Simulation summary

Rb2WO4 (Fd-3m, cubic); GW (G0W0 from r2SCAN); computed band gap E_g 7.2 eV
GaTeCl (Pnnm, orthorhombic); DFT (r2SCAN); ion-clamped dielectric constant (r²SCAN) 5.59